## Al₅InN₆ (P3m1, no. 156), under 15 GPa
DFT (PBEsol) results
static εr: 8.7

## CoGaF5 (Cmcm)
DFT (r2SCAN) results
net magnetic moment μ: 0.00 Bohr magnetons per atom

## AlN₂Sc (P4/mmm, no. 123)
PBEsol0 results
theoretical Eg: 2.42 eV

## akimotoite (magnesium metasilicate) (R3̄, no. 148), +3% biaxial strain parallel to (0001), zero out-of-plane strain
rigid-ion Morse (force field) results
strain energy: 23.05 meV/atom
average in-plane stress (tensile positive): 11.79 GPa